At the r2SCAN level, lead chlorocarbonate (Pb2(CO3)Cl2) (P4/mbm) shows a bulk elastic modulus of 46 GPa.

At the r2SCAN level, Bi2SnPd9 (P4/mmm) shows a CIELAB lightness L* of 85, a CIE a* of 1, a CIELAB b* of 1 and a C* value in CIELAB color space of 1.

According to r2SCAN+rVV10, ordered PtSe1.5S0.5 (P-3m1) has an elastic constant C11 of 184 GPa, an elastic constant C12 of 57.4 GPa, an elastic constant C13 of 28.5 GPa, an elastic constant C33 of 24.3 GPa, an elastic constant C44 of 24.2 GPa and an elastic constant C14 of -15.4 GPa.

At the r2SCAN+U level, V3MgO6 (P1) shows a Curie temperature (Tc) of 135 K, a magnetic transition temperature from mean-field theory (MFT) of 273 K, a Curie–Weiss θ of 265 K, a bandwidth of the spin-wave dispersion of 151 meV, a spin-wave stiffness of 94 meV Å² and an exchange stiffness A of 1.7 pJ/m.

According to r2SCAN shifted to the HSE06 gap, OsKTeO6 (P312) has a calculated offset of the absorption onset above the band gap of 0.08 eV, a direct absorption onset at α = 10 μm⁻¹ of 2.41 eV, a direct contribution to the absorption coefficient at 589 nm of 0.00 per μm and a maximum theoretical PV efficiency for a 0.5-micrometer-thick absorber (direct absorption only) of 18.1 %.

At the r2SCAN+U level, LaMnPoO6 (C2/c) shows a m*_h (25° off [10−1]) of 1.5 mₑ, a m*_h (9° off [101]) of 6.2 mₑ and a hole mass along the b-axis of 46 mₑ.

At the r2SCAN level, Sn2Pd2ZrHf (Pm) shows an electron occupation of the 5s subshell per tin atom of 1.3, a DOS-weighted average of E − E_VBM over occupied Sn 5s states of -7.67 eV, an electron occupation of the 5p subshell per tin atom of 3.1 and a DOS-weighted average of E − E_VBM over occupied Sn 5p states of -2.55 eV.

At the r2SCAN+rVV10 level, ordered CdI0.5Cl1.5 (C2/m) shows a Cd–Cl nearest-neighbor distance of 2.59 Å and a Cd–I nearest-neighbor distance of 2.89 Å.

At the r2SCAN level, YbFr3F6 (R-3m) shows a formation enthalpy of -3.4 eV atom⁻¹.

According to r2SCAN, La3Ge3Si (Imm2) has an electron occupation of the 4p subshell per germanium atom of 2.7, a germanium 4p band centre (filled states only, Fermi level at zero) of -2.85 eV, an electron occupation of the 3p subshell per silicon atom of 2.7 and a silicon 3p band centre (filled states only, Fermi level at zero) of -3.41 eV.

At the r2SCAN level, ZnCoZr2 (P4/mmm) shows an elastic constant C11 of 186 GPa, an elastic constant C12 of 89.3 GPa, an elastic constant C13 of 96.2 GPa, an elastic constant C33 of 167 GPa, an elastic constant C44 of 66.1 GPa and an elastic constant C66 of 67.2 GPa.

At the r2SCAN+U level, Co3Ac4NaO12 (Im-3) shows a local magnetic moment on Co of 1.42 Bohr magnetons.

At the r2SCAN+rVV10 level, Y6AuTe3Se2 (C2/m) shows a CIELAB lightness L* of 62, a CIE a* of 4, a CIELAB b* of 11 and a C* value in CIELAB color space of 12.

At the r2SCAN level, PtRuHf2 (Cmcm) shows a reflectance (λ = 450 nm) of 47 %, a reflectance (λ = 550 nm) of 51 %, a reflectance (λ = 633 nm) of 55 % and a reflectance (λ = 650 nm) of 54 %.

At the r2SCAN level, MoCrRb2N4 (R3) shows a VB1–VB2 splitting in the spin channel of the VBM of 0.25 eV.

According to r2SCAN, Ru2ZrY (Fm-3m) has an abs. cross section per particle volume (small sphere in water, 400–700 nm) of 13 μm²/μm³ and an abs. cross section per particle volume (small sphere in water, 700–1350 nm) of 6.4 μm²/μm³.

According to r2SCAN+U, MnCaSr2O6 (Pm) has a crystal density of 4.54 g cm⁻³.

At the r2SCAN level, Fe7Cr (Fm-3m) shows a J_s of 1.85 T and a spin polarization at E_F of -81 %.

According to r2SCAN+rVV10, RbLaSe4 (P4/nbm) has an in-plane (ab) electron effective mass of 0.38 mₑ and a conduction-band effective mass along c of 3.6 mₑ.

According to r2SCAN shifted to the HSE06 gap, Cu2MnTiS4 (I-42m) has a calculated offset of the absorption onset above the band gap of 0.10 eV, a direct absorption onset at α = 10 μm⁻¹ of 2.30 eV, a direct contribution to the absorption coefficient at 589 nm of 2.0 per μm and a maximum theoretical PV efficiency for a 0.5-micrometer-thick absorber (direct absorption only) of 21.7 %.

At the r2SCAN level, ZnPd5Si (P4/mmm) shows an imaginary part of the dielectric constant due to interband transitions at 3 eV of 11 and an imaginary part of the dielectric constant due to interband transitions at 5 eV of 4.8.

At the r2SCAN shifted to the HSE06 gap level, Al2Ag2GeO6 (C2/m) shows a static index of refraction (electronic only) of 1.92, a high-frequency relative permittivity of 3.69, a refractive index at a wavelength of 589 nm of 1.96, a birefringence in the long-wavelength limit of 0.010, a refractive-index anisotropy at 589 nm of 0.010 and a reciprocal dispersive power of 32.

According to r2SCAN+rVV10, K4(CO3)2·3H2O (C2/c) has an atomic volume of 11 A^3/atom.

According to r2SCAN+rVV10, Na4Ge2Se5 (P-1) has an electron occupation of the 4s subshell per germanium atom of 1.3, a DOS-weighted average of E − E_VBM over occupied Ge 4s states of -8.89 eV, an electron occupation of the 4p subshell per germanium atom of 2.4, an electron occupation of the 4p subshell per selenium atom of 4.8 and a DOS-weighted average of E − E_VBM over occupied Se 4p states of -1.55 eV.